Calculated properties

HgBeS2 (P-4m2) by LDA (remark: doubtful: it includes the strain energy of another functional's geometry) -> E_mix (ref. BeS and HgS, both F-43m) 77.83 meV/atom